When wurtzite Al0.75Sc0.25N with Mg on 6.25% of the cation sites and compensating vacancies on 2.08% of the N sites (stress-free, one quasi-random Al33Sc12Mg3N47 cell) is calculated with r²SCAN+rVV10, the ECN of Al is 3.9, the mean bond length at Al sites is 1.898 Å, the ECN of Sc is 3.9, the mean bond length at Sc sites is 2.076 Å, the ECN of Mg is 3.6 and the mean bond length at Mg sites is 2.046 Å.
When w-Al0.75Sc0.25N with 6.25% Hf and 2.08% compensating vacancies on the cation sublattice ((0001) film, -3% epitaxial strain, one Al32Sc12Hf3N48 SQS supercell) is calculated with r²SCAN+rVV10, the ECN of Al is 4.0, the mean bond length at Al sites is 1.880 Å, the ECN of Sc is 3.9, the mean bond length at Sc sites is 2.055 Å, the ECN of Hf is 4.4 and the mean bond length at Hf sites is 2.066 Å.
We ran r²SCAN+rVV10 on wurtzite AlN with Ca on 8.33% of the cation sites and Si on 8.33% of the cation sites ((0001) film at -3% biaxial strain, one quasi-random Al40Ca4Si4N48 cell) and found that its ECN of Al is 3.9, its mean bond length at Al sites is 1.865 Å, its ECN of Ca is 4.0, its mean bond length at Ca sites is 2.193 Å, its ECN of Si is 3.9 and its mean bond length at Si sites is 1.766 Å.
When layered hexagonal (held flat) AlN with B on 8.33% of the cation sites (clamped to the wurtzite phase's (0001) plane at +2% biaxial strain, one quasi-random Al44B4N48 cell) is calculated with r²SCAN+rVV10, the ECN of Al is 3.8, the mean bond length at Al sites is 1.865 Å, the ECN of B is 3.0, the mean bond length at B sites is 1.516 Å, the ECN of N is 3.2 and the mean bond length at N sites is 1.788 Å.